Computed values

Np-Zn compound NpZn₃ in No. 221
functional: SevenNet-l3i5 (machine-learned potential)
remark: not the ground state
formation energy: 0.3 eV/atom